compound	symmetry	system	functional	remark	result
cubic Ni (nickel)	Fm3̄m, No. 225	interstitial B atom, FM, lowest-energy site, B coordinated by 6 Ni	RPBE	rough, from a coarse k-mesh	defect relaxation volume 8.5 Å^3
a-InGaZnO (In:Ga:Zn = 1:2:1)	-	O atom (bonded to 1 In and 2 Ga; 3.81 Å from the defect) at an O vacancy (charge +2; the missing O was bonded to 2 Ga and 1 Zn; nearest metals Zn at 2.1 Å, Ga at 2.3 Å, Ga at 2.9 Å, Ga at 3.0 Å and Zn at 3.7 Å)	r2SCAN	not checked against measurements; a learned potential made the glass; without the cell's charged background, about 0.2 eV higher per unit of positive charge; with the core hole its sign may differ	O 1s XPS binding energy shift (initial-state approximation) referenced to the mean of all O sites in the defect-free film -0.48 eV; O 1s BE shift (initial state only, same atom, defective minus pristine) -0.13 eV
Rh(acac)(cod) adsorbed on Rh(100)	-	acac: acetylacetonate, cod: 1,5-cyclooctadiene	r2SCAN+rVV10//rev-vdW-DF2	the same calculation in rev-vdW-DF2 missed its lab check on binding energies; some starts fell apart, so it may be short-lived	ΔG_ads (harmonic approximation, 200 °C, 10 Pa) -2.55 eV; ΔG_ads (harmonic approximation, 300 °C, 10 Pa) -2.22 eV; ΔG_ads (harmonic approximation, 400 °C, 10 Pa) -1.91 eV
bare Ir(111)	-	ordered monolayer of the alkyne C12H5F17 (R-C≡CH → RCC* + ½ H2, R = 1H,1H,2H,2H-perfluorodecyl), 2.24 molecules per nm², 1 per cell	BEEF-vdW on rev-vdW-DF2 geometries	not checked against measurements; a thicker slab probably binds a little more strongly	energy of reaction per attached molecule starting from the unfunctionalised substrate and the gas (negative if downhill) -2.03 eV
AbC/CbA-stacked PtSSe over PtS₂ (Se, Pt and S planes from the bottom up)	-	stacking written from the bottom layer up, anion sites capitalized, lattice mismatch fully accommodated by strain	rev-vdW-DF2	not checked against measurements	electrostatic potential difference (vacuum above minus vacuum below) -612.6 mV
α-aluminium oxide	-	Al-site Hg, μ_tot(q = -2) = 1 μB, μ_tot(q = -3) = 0 μB	DD-r2SCAN + one-dimensional multiphonon theory with HSE06 coupling	such values missed their lab check badly, and real capture can be far faster	direct nonradiative multiphonon electron capture cross section at T = 300 K, initial charge state -2 2.5e-17 cm²
I adsorbed at the Ni termination of δ-Ni₂Si(100) (b < a < c axis convention) in the presence of 5.7 pre-adsorbed CO per nm²	-	in-plane cell area 1.05 nm²	rev-vdW-DF2	the layer rearranges into a higher form than its reference, and a lower one may exist	d_min(I–Ni), adsorbate I to surface Ni 2.54 Å
transition state of the gas-phase ligand exchange Mo((CH3)3CN)2(N(CH3)2)2 + SiH2Cl2 → MoH((CH3)3CN)2(N(CH3)2) + SiHCl2N(CH3)2	-	on the singlet potential energy surface	ωB97X-D3(BJ)	-	unsigned imaginary frequency νi 53 cm^-1; d(Mo–Si) of the additional bond between the reactants 2.91 Å; Mayer bond order of the extra molybdenum–silicon bond connecting the two reactant fragments 0.19; overall charge on the first reactant's atoms by Hirshfeld (stockholder) partitioning 0.27 e
reaction SiH3CH3* → CH3* + SiH3* on Si-terminated MnP-type RhSi(011) (axes b < a < c) precovered with 4.4 CH2CHCH2 per nm²	-	in-plane cell area 1.58 nm²	r2SCAN+rVV10//rev-vdW-DF2	not checked against measurements; the layer rearranges into a higher form than its reference, and a lower one may exist	ΔEr (each adsorbed species calculated separately) -0.44 eV
perovskite SrTiO3 with 2 Nd for Sr and 2 Al for Ti in 8 formula units	-	one quasi-random cell, stress-free, space group Cm	r2SCAN+rVV10	not checked against measurements; 4f levels left out	fractional contribution of oxygen to the valence band edge 0.97; normalised weight w_Ti at the conduction band edge 0.95
α-cristobalite SiO₂(101) surface with 4.9 single silanol groups per nm²	-	band of the O-H stretch of OH bonded to Si (one mode per cell) at the reacting site after the step O-SiMe3* + AlCl3 → O-AlCl2* + SiMe3Cl (earlier: SiMe3(NMe2) binds at O-H and loses NMe2 as HNMe2), in-plane cell area of 1.6 nm²	rev-vdW-DF2	not checked against measurements; the product may have lower forms	infrared intensity per cell for polarization perpendicular to the surface 7.4 km/mol
cubic boron nitride	-	vacancy-C pair (V_{N}–C_{N}), charge -1, spin 1/2, about Cs symmetry, nucleus: B with 2 N at 1.53 to 1.54 Å and 1 C at 1.56 Å, 2.53 Å from the atom with the most spin	HSE06	in a test radical the isotropic part was over 25% off the all-electron value	smallest-magnitude principal value of the ¹¹B hyperfine tensor 62.6 MHz; intermediate-magnitude principal value of A(¹¹B) 65.2 MHz; ¹¹B hyperfine tensor eigenvalue of largest magnitude 87.7 MHz; core spin-polarisation contribution to the ¹¹B Fermi contact term -7.50 MHz